Computed values

HSE06 gives the Co_Al defect in 2H-aluminum nitride (charge -1, spin 3/2, about C3v symmetry, nucleus: N with 3 Al at 1.84 to 1.86 Å and 1 Co at 2.02 Å, 2.02 Å from the atom with the most spin, mean of 3 alike) a p contribution to the site's PAW-sphere spin magnetisation of 0.031 electrons. r2SCAN on r2SCAN+rVV10 geometries gives a Hf atom (in C7H11HfN; bonded to N and 5 C, and to 3 O of the surface) of the adsorbed product of the step O-H* + O-Hf(C5H5)(NMe2)2* → (O)2Hf(C5H5)(NMe2)* + HNMe2 (earlier: HfCp(NMe2)3 binds at O-H and loses NMe2 as HNMe2) on a-HfO2 with OH coverage of 6.7 nm⁻² (0.84 nm⁻² coverage) (remark: one small patch, and a learned potential made the glass; the product may have lower forms) a ground-state Bader charge of Hf of 2.44 e, an atoms-in-molecules (AIM) charge on Hf with the core vacancy present and its charge counted of 2.48 e and a ΔN_Bader of the adsorbate (core-hole state minus ground state, overestimates charge transfer) of 0.48. r2SCAN gives the recoil ejection of MoF from the surface of F-substituted monolayer MoS2 (2.9 F per nm² on S sites) (whole MoF group kicked away from the surface along its normal, ligands shared with neighbours included, 5 Mo-S and 1 F-Mo surface bonds, Mo 1.53 Å below the topmost atom, 1.40 nm² slab cell at 0 K) a mean Bader charge on the bonded S neighbors before the kick of -0.56 e. PBE0-D3(BJ)/SMD//B3LYP-D4 with 12 explicit outer waters gives the reaction [Sc(C6H5O2)(H2O)6]²⁺ ⇌ [Sc(C6H4O2)(H2O)4]⁺ + 2 H2O + H⁺ in aqueous solution (ligand, in any protonation state: catecholate) (remark: the same calculation in ωB97M-V/SMD missed its lab check; the method's mean absolute error on like measurements is 2.2 log units) a pKa value at 25 °C of -7.4. r2SCAN ΔSCF on r2SCAN+rVV10 geometries gives a C atom (bonded to H and 2 C, and to Cu of the surface; one of 4 alike) of intact adsorbed CpH on bare Cu(111) (coverage 1.14 per nm²) (remark: not checked against measurements) a core-level C 1s binding-energy shift (relative to C bonded to H and 2 C in gaseous CpH, a mean over 4 such atoms, after adding the adsorbate-free surface's work function) of -1.28 eV, an initial-state part of the C 1s shift (relative to C bonded to H and 2 C in gaseous CpH, a mean over 4 such atoms, after adding the adsorbate-free surface's work function) of 2.04 eV and a final-state (screening) part of the C 1s shift (relative to C bonded to H and 2 C in gaseous CpH, a mean over 4 such atoms, after adding the adsorbate-free surface's work function) of -3.32 eV. LAK on r2SCAN geometries predicts that an O atom (bonded to 3 In; 3.34 Å from the defect) at an O vacancy holding one H (charge +1; as H on metal; the missing O was bonded to 2 In and 1 Ga; nearest metals Ga at 2.0 Å, In at 2.1 Å, In at 2.2 Å, In at 3.4 Å and In at 3.6 Å) in non-crystalline In-Ga oxide of metal composition In:Ga = 2:1 (remark: such values missed their lab check; a learned potential made the glass; includes a lasting rearrangement of the glass) has a ¹⁷O quadrupole coupling constant (C_Q) of 3.84 MHz. DD-r2SCAN predicts that the C_O defect in ordered Hf0.5Zr0.5O2 in Pc, no. 7 (O site, 1 Hf + 2 Zr neighbours at a mean 2.11 Å, net moment 0 μB at charge 0 and 1 μB at charge -1, metastable form at charge -1) (remark: one charge is never the lowest (negative U); a lower electronic state was found; from an extrapolated curve; such values missed their lab check) has a reorganization energy in charge state -1, from the optimized geometry of charge state 0 of 3.31 eV. PBEsol on r2SCAN geometries gives Ta-for-Pd substitution in amorphous Pd80Si20 (site average) (remark: not checked against measurements; a learned potential made the glass; sites were chosen for an easy hop of the host's atom) a barrier to jump into a neighbouring Pd vacancy of 0.51 eV. r2SCAN gives polar orthorhombic (Pca21) ZrO2 with Tb on 12.5% of the cation sites and compensating vacancies on 3.12% of the O sites (stress-free, one quasi-random Zr28Tb4O62 cell, single domain, axis 1 the long one and 3 along the polarization as counted from fluorite) (remark: not checked against measurements; a more distorted form of the stress-free polar phase is lower) an elastic modulus C11 of 324 GPa, an elastic modulus C22 of 358 GPa, an elastic modulus C33 of 372 GPa, an elastic modulus C23 of 131 GPa, an elastic modulus C13 of 111 GPa and an elastic modulus C12 of 134 GPa. PBE0-D3(BJ) on r2SCAN+rVV10 geometries predicts that one Kr atom in La2Si2O7 with an amorphous structure (remark: not checked against measurements; a learned potential made the glass; in some cells counted from a lower form of the glass) has an insertion energy at the most favorable site (from the gas phase, negative when bound, median across 5 cells) of 0.40 eV. r2SCAN+rVV10 predicts that the reaction Te (adatom) + Si (top layer) → Te (top layer) + Si (adatom) (an adatom's exchange into the top layer) on bare Si0.75Ge0.25(001)-2×1 surface, epitaxially strained to silicon (−1.0%) (2.36 nm² surface cell) (remark: not checked against measurements; a bare dimer is flat rather than buckled in some state; one random arrangement of the alloy) has a reaction energy of 0.91 eV. PBEsol predicts that adsorbed O* on the (111) facet of Al (aluminum) in Fm-3m, no. 225 (stepped (332) slab, no reconstruction, step type: B (close-packed, triangular microfacet), terrace width: 13.1 Å, coverage: 1 O per 8.5 Å of step, site: fcc hollow at step, Al coordination: 2 edge + 1 terrace) (remark: not checked against measurements) has an energy relative to the most stable terrace site of 0.02 eV.